Calculated properties

Within r2SCAN+rVV10, a P_N center (next to 1 Al and 3 Ga) in Al2Ga5InN8 in #115 (1 out of 16) is found to have an energy of substitution of 2.2 eV.

Within MACE-MPA-0+D3(BJ) (machine-learned potential), a Ta_Pd center in L12 SnPd3 (1 out of 24) is found to have an energy of substitution of 0.8 eV.

A Mg_Ta center in tantalum tetratelluride in #15 (1 out of 6) was studied in HSE06 (remark: doubtful: it includes the strain energy of another functional's geometry), where its energy of substitution equals 0.3 eV.

Within WC, a Mn_Zn center in stannite CZGeSe in #121 (1 out of 4) (remark: doubtful: it includes the strain energy of another functional's geometry) is found to have an energy of substitution of 0.5 eV.

Within BEEF-vdW, a Ba_La center in LaSbP2 in #8 (1 out of 9) (remark: doubtful: it includes the strain energy of another functional's geometry) is found to have an energy of substitution of 1.6 eV.

Zr substituting for Ta in Ti3Ta2NbRu6 in P-3m1 (1 in 8) was studied in SOGGA11 (remark: doubtful: it includes the strain energy of another functional's geometry), where its energy of substitution equals -0.6 eV.

Within HSE06, a Se_Si center in chalcopyrite cadmium silicon diarsenide in #122 (1 out of 10) (remark: doubtful: it includes the strain energy of another functional's geometry) is found to have an energy of substitution of 2.4 eV.

Within r2SCAN, a Ge_Si center (13-fold site) in Zr5Si4 in #193 (1 out of 16) is found to have an energy of substitution of -0.1 eV.

Within r2SCAN, Ni substituting for Co in CuCoGaO4 in Imma (1 in 4) (remark: not the ground state; doubtful) is found to have an energy of substitution of 0.7 eV.

An As_Ge center (4-fold site) in NiPt3Ti4Ge4 in #115 (1 out of 16) was studied in r2SCAN, where its energy of substitution equals 0.5 eV.

N substituting for O (1-fold site) in Sn3PO4F3 in P1 (1 in 12) was studied in SCAN+rVV10 (remark: doubtful: it includes the strain energy of another functional's geometry), where its energy of substitution equals 4.4 eV.

An In_Zn center (site 2 of 2) in Zn2HgBeTe4 in #82 (1 out of 10) was studied in r2SCAN (remark: doubtful), where its energy of substitution equals 1.1 eV.

A Br_S center (site 2 of 2) in TiHf3S4Se4 in #164 (1 out of 12) was studied in rVV10, where its energy of substitution equals 0.3 eV.

A F_O center (next to 2 Fe and 2 Ti) in ferrous dititanate in #2 (1 out of 20) was studied in r2SCAN+rVV10, where its energy of substitution equals 0.0 eV.

Within PBEsol, a Fe_Si center in Ru2Si in #62 (1 out of 8) is found to have an energy of substitution of 1.7 eV.

A Cd_Si center in ThSi2-type yttrium disilicide in #141 (1 out of 20) was studied in HSE06, where its energy of substitution equals 0.1 eV.

A Na_In center in indium monoarsenide (1 out of 16) was studied in LDA (remark: doubtful: it includes the strain energy of another functional's geometry), where its energy of substitution equals 1.7 eV.

A Te_S center (site 2 of 3) in wurtzite-stannite CZGeS (1 out of 16) was studied in r2SCAN+D3(BJ), where its energy of substitution equals 1.4 eV.

Within MS0, Mo substituting for Ti in TiTaSn4 in I4/mcm (1 in 4) (remark: doubtful: it includes the strain energy of another functional's geometry) is found to have an energy of substitution of 1.2 eV.

Within optB88-vdW, a Nb_Ti center in Al4Ni2CoTi in #123 (1 out of 4) (remark: doubtful: it includes the strain energy of another functional's geometry) is found to have an energy of substitution of 0.5 eV.

Ta substituting for Zr (8-fold site) in Zr5Pb3Te in P63/mcm (1 in 20) was studied in PET-MAD-S 1.6 (machine-learned potential), where its energy of substitution equals 1.8 eV.

Within BEEF-vdW, As substituting for P in Mo3P in C2 (1 in 8) (remark: doubtful: it includes the strain energy of another functional's geometry) is found to have an energy of substitution of 1.4 eV.

Within PET-OMAD-S (machine-learned potential), a Ga_Si center in Al4Pd2LaSi in #129 (1 out of 4) is found to have an energy of substitution of 0.3 eV.

A Mg_Cu center (9-fold site) in Cu3KSe2 in #12 (1 out of 18) was studied in PBEsol, where its energy of substitution equals -0.7 eV.